DFT results

compound, space group, functional, theoretical band gap [eV]
Mg₂NbVO₆, R3, HSE06, 2.8
LiBa₂AlO₄, P2₁/m, HSE06, 5.2
La4N2Se3, C2/c, HSE06, 2.4
Tl₂Ag₂ThS₄, C2/m, HSE06, 2.0
ScVO₂Br₂, Pmm2, HSE06, 2.6
CeNiPN, P4/nmm, HSE06, 0.0
KNiNpSe₃, P2₁/m, HSE06, 0.0
C4H20N18O2, P-1, HSE06, 5.5